Computed values

PBEsol run on HfTiB4 in P6/mmm, +2.4% uniaxial strain along [0001] (remark: without LO-TO splitting) finished: highest Γ-point phonon frequency = 881 1/cm
PBE+D3(BJ) run on MoSeTe in P-6m2 finished: computed electronic band gap = 0.59 eV
PBE run on V3Fe2Si3 in Cmcm finished: volume per atom = 12.7 Å³/atom
LAK run on In3GaP2As2 in Pmm2 finished: computed direct gap Eg,dir = 0.802 eV
PBE run on PdAuAgBi in R-3m, at 5 GPa finished: mean density of states in a window of roughly ±0.2 eV centred on EF = 0.297 states/eV per atom
PBEsol run on NaAgCl2 in P4/mmm finished: cell length a = 3.890 Å, c-axis length = 5.486 Å, ρ_calc = 4.035 g/cm³, avg. NN distance rNN = 2.743 Å
r2SCAN run on Nb2CSi in Pmc21 finished: mean density of states in a window of roughly ±0.2 eV centred on EF = 0.340 states/eV per atom
PBEsol run on Li4Fe3CoO8 in R-3m, under uniaxial strain of +0.5% in the [0001] direction finished: volume per atom = 8.7 Å³/atom
PBEsol run on IrCo2Ni in P4/mmm, at 8 GPa finished: mean density of states in a window of roughly ±0.2 eV centred on EF = 1.458 states/eV per atom, Fermi-surface average of vF = 2.659 10⁵ m/s, spin polarization P close to the Fermi level = -34.51 %, largest atomic spin magnetic moment = 1.582 μ_B
PET-MAD-S 1.6 (machine-learned potential) run on Al2InGaSe6 in P-3m1 finished: elastic stiffness c44 = 13.09 GPa, Poisson's ratio νH in the Hill approximation = 0.298, polycrystalline longitudinal sound velocity = 3.451 km s⁻¹, aggregate shear-wave velocity VS = 1.853 km s⁻¹, elastic-constant Debye temperature TD = 212.4 K
EAM (force field) run on AlNi in R-3m, +1.5% isotropic strain within the (0001) plane finished: strain energy = 4.917 meV atom⁻¹, average in-plane normal stress (+ tensile, − compressive) = 4.101 GPa
LDA run on ZrH4 in Cmcm (remark: doubtful: it includes the strain energy of another functional's geometry) finished: ΔHf = -0.30 eV per atom
PBE run on SrTiO3 in Amm2, +3% uniaxial strain along [001] finished: longest center-to-vertex distance in the Sr coordination polyhedron = 3.120 Å, mean transverse normal strain = -0.417 %
PBEsol run on LaZnSn in Ima2, +0.8% uniaxial strain along [010] finished: volume per atom = 25.1 Å³/atom
PBE run on In2AlP3 in P-3m1, P3m1-type order, 17% pairs of dissimilar atoms finished: ΔHf = -0.08 eV per atom
MACE-MPA-0+D3(BJ) (machine-learned potential) run on Pb2HfTiO6 in P4mm, -1% uniaxial strain along [001] finished: volume per atom = 13.5 Å³/atom